Calculated properties

Compound & Symmetry & Method & Bulk modulus [GPa] \\
\hline
MgGa$_{2}$GeN$_{4}$ & I-42m, tetragonal & DFT (r2SCAN) & 181 \\
NdBiO$_{3}$ & P4/nmm, tetragonal & r2SCAN+U & 49 \\
TaCu$_{6}$Ga$_{6}$ & Immm, orthorhombic & DFT (PBEsol) & 142 \\
YZnAsO & R-3m, rhombohedral & DFT (r2SCAN) & 98 \\
PbTeSe$_{3}$ & R3c, rhombohedral & r2SCAN+rVV10 & 25 \\
Rb$_{6}$Cr$_{2}$Se$_{7}$ & C2, monoclinic & r2SCAN+rVV10 & 18 \\
Ra$_{3}$SnSi$_{3}$Se & Cc, monoclinic & r2SCAN+rVV10 & 33 \\
CdPdIn$_{2}$Te$_{4}$ & I-42m, tetragonal & DFT (r2SCAN) & 44 \\
Sr$_{2}$PdO$_{3}$ & Immm, orthorhombic & r2SCAN+rVV10 & 114 \\
GdPd$_{15}$PSe$_{31}$ & P1, triclinic & r2SCAN+rVV10 & 43 \\
Al$_{7}$Te$_{8}$I$_{3}$Cl$_{2}$ & P1, triclinic & r2SCAN+D4 & 20 \\
SbSiTe3 & R-3 & r2SCAN+D4 & 23 \\
Ge3SiO8 & Cmmm & DFT (r2SCAN) & 266 \\
YNi$_{2}$ & P6/mmm, hexagonal & DFT (LDA) & 125 \\
CsRbSi4O9 & P63 & DFT (r2SCAN) & 100 \\
Cu$_{3}$Mg$_{3}$HgSbO$_{8}$ & R-3m, rhombohedral & r2SCAN+rVV10 & 131 \\
SrZnSe$_{2}$ & Pnma, orthorhombic & DFT (r2SCAN) & 47 \\
Li2GaRhTi2O8 & Cmc21 & DFT (r2SCAN) & 167 \\
YPbSnGe & Cmcm, orthorhombic & DFT (LDA) & 66 \\
Ti9O17 & Cmcm & DFT (r2SCAN) & 187 \\
Ga$_{7}$TcSi$_{7}$O$_{24}$(PO$_{4}$) & P1, triclinic & DFT (r2SCAN) & 113 \\
NiPdTe$_{2}$Se$_{2}$ & Pm, monoclinic & r2SCAN+rVV10 & 65 \\
LiCuCdSiSe$_{2}$S$_{2}$ & C2, monoclinic & r2SCAN+rVV10 & 56 \\
Bi$_{8}$Ge$_{3}$O$_{18}$ & P1, triclinic & DFT (r2SCAN) & 57 \\